First-principles data

MAX-phase GaTa2C, Lu at the Ta position, 1 in 16 | r²SCAN | D(E) averaged from about 0.4 eV below to about 0.4 eV above E_F: 0.328 states/eV per atom
Mo2CeCSi2 in P4/mmm | HSEsol | D(E) averaged from about 0.4 eV below to about 0.4 eV above E_F: 0.522 states/eV per atom
Zn3AgPt12 in P4/mmm | r²SCAN+rVV10 | D(E) averaged from about 0.4 eV below to about 0.4 eV above E_F: 0.731 states/eV per atom
Y6C3Se2 in C2/m, neutral Se monovacancy, 33-atom cell | r²SCAN | D(E) averaged from about 0.4 eV below to about 0.4 eV above E_F: 0.433 states/eV per atom
CoSc2Si2 in P4/mbm, neutral Sc monovacancy, 30-atom cell | HSE06 | D(E) averaged from about 0.4 eV below to about 0.4 eV above E_F: 0.445 states/eV per atom
Mo4WNb3 in P4/mmm, Ta at the Mo position (8-fold site), 25% Ta | BEEF-vdW | D(E) averaged from about 0.4 eV below to about 0.4 eV above E_F: 0.732 states/eV per atom
Pd2Ta5 in I4/mmm, Sn at the Ta position (next to 5 Pd and 9 Ta), 1 in 25 | HSE06 | D(E) averaged from about 0.4 eV below to about 0.4 eV above E_F: 0.668 states/eV per atom
SnSi3CGe3 in Amm2, In at the Si position (4-fold site), 1 in 12 | LDA | D(E) averaged from about 0.4 eV below to about 0.4 eV above E_F: 0.253 states/eV per atom
AuPd2RhMg4 in R-3m | r²SCAN | D(E) averaged from about 0.4 eV below to about 0.4 eV above E_F: 0.349 states/eV per atom
AuPd3P8 in R-3, S at the P position (next to 1 P and 3 Pd), 12.5% S | GGA-PBEsol | D(E) averaged from about 0.4 eV below to about 0.4 eV above E_F: 0.411 states/eV per atom
Ti15WSn4C8P4 in P3m1 | MS0 | D(E) averaged from about 0.4 eV below to about 0.4 eV above E_F: 0.357 states/eV per atom
Rh2NiAl in P4/mmm, neutral N interstitial, 32-atom cell | r²SCAN+rVV10 | D(E) averaged from about 0.4 eV below to about 0.4 eV above E_F: 0.824 states/eV per atom
ScFeIrRh in F-43m, neutral Ir vacancy, 32-atom cell | N12 | D(E) averaged from about 0.4 eV below to about 0.4 eV above E_F: 0.958 states/eV per atom | spin polarisation of the electronic states near the Fermi level: -60.03 % | total spin moment m_s of the cell: 32.59 Bohr magnetons | largest atomic spin magnetic moment: 3.065 Bohr magnetons
La4PdZn in P4/mcc, In substituting for Pd, 1 in 4 | GGA-PBEsol | D(E) averaged from about 0.4 eV below to about 0.4 eV above E_F: 1.342 states/eV per atom
AgAl6 in R-3m, neutral Al interstitial, 28-atom cell | GGA-PBEsol | D(E) averaged from about 0.4 eV below to about 0.4 eV above E_F: 0.335 states/eV per atom
GaPt2Si in P21/m | HSE06 | D(E) averaged from about 0.4 eV below to about 0.4 eV above E_F: 0.177 states/eV per atom